{"compound": "C2 In1 Mn6 Zn1", "space_group": "Fm-3m, #225", "method": "DFT (r2SCAN)", "crystal density [g/cm³]": 6.77, "energy above the convex hull of competing phases [meV atom⁻¹]": -13, "cohesion energy [eV/atom]": 3.97, "DOS(E_F) [per eV per atom]": 0.26}
{"compound": "Ge1 Mn1 Ru2", "space_group": "Fm-3m, #225", "method": "DFT (r2SCAN)", "crystal density [g/cm³]": 10.29, "energy above the convex hull of competing phases [meV atom⁻¹]": -156, "cohesion energy [eV/atom]": 5.28, "DOS(E_F) [per eV per atom]": 0.52}
{"compound": "Ba1 Pt3 Se4", "space_group": "Pm-3n, #223", "system": "no spin", "method": "DFT (r2SCAN)", "crystal density [g/cm³]": 9.55, "cohesion energy [eV/atom]": 4.37, "DOS(E_F) [per eV per atom]": 0.096}
{"compound": "ordered Ge0.25Si0.75C", "space_group": "Pmn21, #31", "method": "DFT-PBE", "crystal density [g/cm³]": 3.90, "energy above the convex hull of competing phases [meV atom⁻¹]": 115, "cohesion energy [eV/atom]": 6.14}
{"compound": "Ba1 Cd1 Si1", "space_group": "P63/mmc, #194", "method": "DFT (r2SCAN)", "crystal density [g/cm³]": 5.15, "energy above the convex hull of competing phases [meV atom⁻¹]": -19, "cohesion energy [eV/atom]": 3.03, "DOS(E_F) [per eV per atom]": 0.12}
{"compound": "SrSc2ThO6", "space_group": "P4/mmm", "method": "DFT (r2SCAN)", "crystal density [g/cm³]": 6.37, "energy above the convex hull of competing phases [meV atom⁻¹]": 199, "cohesion energy [eV/atom]": 6.90}
{"compound": "Be1 Cu1 F6 Tl2", "space_group": "Cmcm, #63", "method": "DFT (r2SCAN)", "crystal density [g/cm³]": 6.33, "cohesion energy [eV/atom]": 4.11}
{"compound": "Cr8 Fe3 S16", "space_group": "I-42d, #122", "method": "DFT (r2SCAN)", "crystal density [g/cm³]": 3.72, "energy above the convex hull of competing phases [meV atom⁻¹]": -1, "cohesion energy [eV/atom]": 4.23}
{"compound": "Co1 F6 Pb1", "space_group": "R-3, #148", "method": "DFT-PBEsol", "crystal density [g/cm³]": 5.66, "DOS(E_F) [per eV per atom]": 0.81}
{"compound": "Cr1 Na1 Se1", "space_group": "P4/nmm, #129", "method": "DFT (r2SCAN)", "crystal density [g/cm³]": 4.18, "energy above the convex hull of competing phases [meV atom⁻¹]": 179, "cohesion energy [eV/atom]": 3.10, "DOS(E_F) [per eV per atom]": 0.03}
{"compound": "Fe1 H4 Mg1 O4", "space_group": "P-3m1, #164", "method": "r2SCAN+rVV10", "crystal density [g/cm³]": 3.09, "energy above the convex hull of competing phases [meV atom⁻¹]": 45}
{"compound": "Ta5Os4Ir4Pt3", "space_group": "P-42m", "method": "DFT-PBE", "crystal density [g/cm³]": 20.21, "energy above the convex hull of competing phases [meV atom⁻¹]": 53, "cohesion energy [eV/atom]": 7.98, "DOS(E_F) [per eV per atom]": 0.62}
{"compound": "Fe5 Li4 O20 Rb10", "space_group": "Cmc21, #36", "method": "r2SCAN+U", "crystal density [g/cm³]": 3.73, "energy above the convex hull of competing phases [meV atom⁻¹]": 43}
{"compound": "O5 Ti3", "space_group": "C2/m, #12", "method": "DFT (r2SCAN)", "crystal density [g/cm³]": 4.29, "DOS(E_F) [per eV per atom]": 0.39, "experiment": "density 4.11 g/cm³ (high-temperature monoclinic (anosovite-like), 298 K, X-ray density, metastable at room temperature)"}
{"compound": "Ta2NiTe3", "space_group": "C2/m", "method": "r2SCAN+rVV10", "crystal density [g/cm³]": 9.47, "energy above the convex hull of competing phases [meV atom⁻¹]": 27, "cohesion energy [eV/atom]": 5.23, "DOS(E_F) [per eV per atom]": 0.37}
{"compound": "Cr1 Mn1 Na1 O4", "space_group": "P4122, #91", "method": "r2SCAN+U", "crystal density [g/cm³]": 4.22}
{"compound": "F6 Ga1 Li1 Pd1", "space_group": "P-31c, #163", "method": "DFT-PBE", "crystal density [g/cm³]": 4.58, "energy above the convex hull of competing phases [meV atom⁻¹]": 16, "cohesion energy [eV/atom]": 3.84}
{"compound": "CsAuS3", "space_group": "C2/c", "method": "r2SCAN+rVV10", "crystal density [g/cm³]": 5.03, "cohesion energy [eV/atom]": 3.34}
{"compound": "Bi5 Dy4 Mg1", "space_group": "R-3m, #166", "method": "DFT (r2SCAN)", "crystal density [g/cm³]": 9.18, "DOS(E_F) [per eV per atom]": 0.261}
{"compound": "Hg1 N4 P2", "space_group": "Ama2, #40", "method": "r2SCAN+rVV10", "crystal density [g/cm³]": 6.66, "energy above the convex hull of competing phases [meV atom⁻¹]": 79, "cohesion energy [eV/atom]": 4.14}
{"compound": "Fe2 Se2 Tl1", "space_group": "C2/m, #12", "method": "r2SCAN+rVV10", "crystal density [g/cm³]": 7.50, "energy above the convex hull of competing phases [meV atom⁻¹]": 53, "cohesion energy [eV/atom]": 3.85}
{"compound": "Cu1 Fe1 Na2 O4", "space_group": "P-1, #2", "method": "r2SCAN+U", "crystal density [g/cm³]": 4.45, "energy above the convex hull of competing phases [meV atom⁻¹]": 51}
{"compound": "Fe1 Na1 O6 Pd2", "space_group": "C2/m, #12", "method": "r2SCAN+U", "crystal density [g/cm³]": 5.18}
{"compound": "L12 HoAl3", "method": "DFT-PBE", "crystal density [g/cm³]": 5.35, "energy above the convex hull of competing phases [meV atom⁻¹]": 5, "DOS(E_F) [per eV per atom]": 0.32, "experiment": "density 5.324 g/cm³ (cubic, X-ray density)"}
{"compound": "Gd2 Si3 Zn1", "space_group": "P63/mmc, #194", "method": "DFT (r2SCAN)", "crystal density [g/cm³]": 6.62, "energy above the convex hull of competing phases [meV atom⁻¹]": 13, "cohesion energy [eV/atom]": 4.61, "DOS(E_F) [per eV per atom]": 0.17}
{"compound": "KYSn", "space_group": "Pnma", "method": "DFT-PBE", "crystal density [g/cm³]": 3.80, "cohesion energy [eV/atom]": 3.09}
{"compound": "tetragonal MnCuAs", "space_group": "P4/nmm", "method": "DFT-PBE", "crystal density [g/cm³]": 7.40, "energy above the convex hull of competing phases [meV atom⁻¹]": 114, "cohesion energy [eV/atom]": 3.52, "DOS(E_F) [per eV per atom]": 0.26}
{"compound": "F1 Se1 Tl3", "space_group": "P21/m, #11", "method": "DFT (r2SCAN)", "crystal density [g/cm³]": 8.25, "energy above the convex hull of competing phases [meV atom⁻¹]": 28, "cohesion energy [eV/atom]": 2.93}
{"compound": "C3 Ce2 N6", "space_group": "C2/m, #12", "method": "r2SCAN+rVV10", "crystal density [g/cm³]": 4.21, "energy above the convex hull of competing phases [meV atom⁻¹]": -81, "cohesion energy [eV/atom]": 6.41}
{"compound": "Pd1 Sc1 Si2 Zn1", "space_group": "I-4m2, #119", "method": "DFT (r2SCAN)", "crystal density [g/cm³]": 5.75, "energy above the convex hull of competing phases [meV atom⁻¹]": 12, "cohesion energy [eV/atom]": 4.44, "DOS(E_F) [per eV per atom]": 0.22}
{"compound": "Au1 Er2", "space_group": "Pnma, #62", "method": "DFT (r2SCAN)", "crystal density [g/cm³]": 11.73, "DOS(E_F) [per eV per atom]": 0.78}
{"compound": "K2 O6 Re1 U1", "space_group": "Fm-3m, #225", "method": "DFT (r2SCAN)", "crystal density [g/cm³]": 7.14, "cohesion energy [eV/atom]": 5.69, "DOS(E_F) [per eV per atom]": 0.25}